First-principles data

TaTe2, atomically thin sheet
functional: r²SCAN
lowest optical phonon frequency at Γ (imaginary shown as negative): 109.7 cm-1

rhombohedral Sb2STe2 (space group R3m, No. 160), -0.5% biaxial strain in the (0001) plane
functional: PBE+D3(BJ)
energy relative to the unstrained structure: 0.372 meV atom⁻¹
average in-plane stress (tensile positive): -0.411 GPa

tetragonal In4PAsSb2 (space group I-4, No. 82), +0.75% biaxial strain in the (001) plane
functional: LDA
energy relative to the unstrained structure: 0.715 meV atom⁻¹
average in-plane stress (tensile positive): 0.525 GPa

Al3P2As (space group P3m1), on the lattice of Ga3P2As
functional: PBE+D3(BJ)
average electronic part of the relative permittivity: 8.478

monoclinic SnGeSi2O8 (space group C2, No. 5), +3% biaxial strain in the (001) plane
functional: GGA-PBE
energy relative to the unstrained structure: 3.594 meV atom⁻¹
average in-plane stress (tensile positive): 1.166 GPa

rhombohedral InSbSe2Te (space group R3m, No. 160)
functional: PBE+D3(BJ)
theoretical energy gap: 0.3 eV

orthorhombic Co2Ni2As3P (space group Pmm2, No. 25), at 15 GPa
functional: GGA-PBEsol
cell length a: 3.439 Å
b lattice parameter: 4.809 Å
lattice parameter c: 5.910 Å
mass density: 8.343 g/cc
mean nearest-neighbor separation: 2.277 Å
shortest Ni nearest-neighbour distance: 2.292 Å

BaLaCuBO5 (space group P4bm)
functional: optB88-vdW
theoretical energy gap: 0.0 eV